Simulation summary

Compound, Space group, Case, Functional, Remark, ΔHf [eV per atom]
hexagonal Sn₂CuAu, No. 187, -, MACE-MPA-0 (machine-learned potential), -, -0.11
orthorhombic NiIr₂RuSi₈, No. 65, -, vdW-DF-cx, doubtful: it includes the strain energy of another functional's geometry, -0.41
trigonal NbScS₂Se₂, No. 156, -, PBE+D3(BJ), -, -1.10
orthorhombic AlGa₂As₂Sb, No. 44, -, PET-OMAD-S (machine-learned potential), -, -0.24
tetragonal AgCo₂Ta, No. 123, -, DFT (PBE), -, 0.09
PbTl2GeTe2, R3m, "sheet, 1 layer", PBE+D3(BJ), -, 0.16
InGaSeTe, P3m1, -, DFT (LDA), -, -0.39
HfZrO4, I41/a, -, DFT (LDA), doubtful: it includes the strain energy of another functional's geometry, -3.93